{"formula": "Mg3Cd5", "sg": "P3m1", "case": "+1.5% uniaxial strain along [1-100]", "xc": "DFT-PBEsol", "remark": "doubtful", "energy relative to the unstrained structure [meV atom⁻¹]": 0.576}
{"formula": "Mg5Zn", "sg": "P2/m", "xc": "LAK", "remark": "doubtful: it includes the strain energy of another functional's geometry", "E_f [eV/atom]": 0.00}
{"formula": "Mg2SSe", "sg": "P-4m2", "case": "-0.5% uniaxial strain along [110]", "xc": "WC", "volume per atom [Å³ per atom]": 24.3}
{"formula": "Ge2SiC", "sg": "Pmm2, #25", "case": "under 2.5 GPa pressure", "xc": "GFN1-xTB (tight binding)", "volume per atom [Å³ per atom]": 17.5}
{"formula": "Pt2CoFe", "sg": "F-43m, #216", "xc": "EAM (force field)", "volume per atom [Å³ per atom]": 12.3}
{"formula": "FeCoN2", "sg": "P-4m2, #115", "case": "(001)-plane biaxial strain: +0.8%", "xc": "DFT-PBEsol", "near-Fermi-level density of states (DOS, window half-width ≈ 0.2 eV) [states/eV per atom]": 0.641, "⟨v_F⟩ [10⁵ m/s]": 3.366, "energy relative to the unstrained structure [meV atom⁻¹]": 1.164, "average in-plane stress (tensile positive) [GPa]": 2.250}
{"formula": "CuPt2Co6Fe5", "sg": "P4mm, #99", "xc": "EAM (force field)", "G_Hill [GPa]": 70.44, "Young's modulus (Voigt–Reuss–Hill average) [GPa]": 189.4, "second-order elastic constant C11 [GPa]": 241.5, "second-order elastic constant C12 [GPa]": 189.3, "second-order elastic constant C13 [GPa]": 180.6, "second-order elastic constant C33 [GPa]": 241.1}
{"formula": "SiCO4", "sg": "P4/nbm, #125", "xc": "DFT-PBE", "E_f [eV/atom]": -0.90}